With PBE+D3, we obtain for tetragonal La2S2Te (I4/mmm, no. 139) (2 GPa) a calculated energy gap of 1.04 eV.

With HSE06@PBE, we obtain for trigonal Cd4Zn2S3Se3 (P3m1, no. 156) (sheared by +1.5% between the [11-20] and [0001] axes) a calculated energy gap of 1.62 eV.